DFT results

Formula  Symmetry  Case  Theory  Strain perpendicular to the (001) plane [%]
scheelite ZrGeO4  -  +3% (001) biaxial strain  r2SCAN  -2.465
HfPtPdCu  I-4m2  +2.4% (001) biaxial strain  r2SCAN  -2.756
EuC2  I4/mmm  +3% (001) biaxial strain  PBEsol  0.093
Li2GeMoN4  I-4  +1% (001) biaxial strain  HSE06  -0.932
Ca4Pt2FeNiN2  I4/mmm  -0.8% biaxial strain in the (001) plane  r2SCAN  0.285
chalcopyrite ZnSnN2  I-42d  +1% (001) biaxial strain  HSE06  -1.175
Ag4Au2TaNbS8  P-4m2  -1% biaxial strain in the (001) plane  HSE06  0.320
ordered Ge0.125Si0.875  I-42m  +2% (001) biaxial strain  r2SCAN  -1.457
Cs2CaI4  I4/mmm  +0.8% biaxial strain in the (001) plane  r2SCAN  -0.394
ordered ZnSn0.5Si0.5N2  I-4  -1% (001) biaxial strain  r2SCAN  1.128
Rb5AuI4  I4/mmm  +1% (001) biaxial strain  r2SCAN  -0.190
Ga2Se3  I41md  +1.2% biaxial strain in the (001) plane  r2SCAN  -0.561